Computed values

cubic MgLaNi2S6 (#225); DFT (r2SCAN); density of electronic states g(E) within roughly 0.2 eV on either side of the Fermi level 0.562 states/eV per atom
Ga2PSb (R3m), +1% biaxial strain in the (0001) plane; DFT (PBE); density of electronic states g(E) within roughly 0.2 eV on either side of the Fermi level 0.052 states/eV per atom; E(ε) − E(0) 1.760 meV/atom; average in-plane normal stress (+ tensile, − compressive) 1.210 GPa
tetragonal AgCuAu (#107), with the lattice vectors of AgCuIn; DFT (PBEsol); mean nearest-neighbour distance 2.724 Å; average distance from the Au site to its 14 nearest neighbors 2.961 Å
In2NSb (P-4m2); DFT-LDA (remark: doubtful); density of electronic states g(E) within roughly 0.2 eV on either side of the Fermi level 0.393 states/eV per atom; average vF 5.477 10⁵ m/s
trigonal Sn3S4Se2 (#164); DFT-LDA; electron effective mass 0.32 mₑ
Co2Cu2AlGaAs2 (Pm), +2.4% biaxial strain in the (100) plane, other dimensions held; DFT (r2SCAN); density of electronic states g(E) within roughly 0.2 eV on either side of the Fermi level 0.403 states/eV per atom
orthorhombic Co3Cu3Sn2 (#25), uniaxial strain ∥ [100]: -2.4%; SevenNet-0 (machine-learned potential); mean atomic volume 13.4 A^3/atom
orthorhombic LaZn2 (#74), (001)-plane biaxial strain: +1.6%, cell clamped out of plane; DFT (r2SCAN); density of electronic states g(E) within roughly 0.2 eV on either side of the Fermi level 0.824 states/eV per atom; E(ε) − E(0) 4.039 meV/atom; average in-plane normal stress (+ tensile, − compressive) 2.078 GPa
CaCdCl4, two-dimensional (2D) nanosheet; HSEsol; computed smallest valence-to-conduction band gap at the same k-point 5.616 eV
NbMo2 (Fmmm); vdW-DF-cx; transverse acoustic velocity vT in polycrystalline form 3.278 km s⁻¹; Debye characteristic temperature from elastic data 432.4 K
tetragonal ordered CsBr0.5I0.5 (#123); DFT (PBEsol); mean atomic volume 51.7 A^3/atom
B1 columbium carbide, (001) biaxial strain, ε = +2.25%; PET-OMat-S (machine-learned potential); E(ε) − E(0) 21.46 meV/atom; average in-plane normal stress (+ tensile, − compressive) 12.75 GPa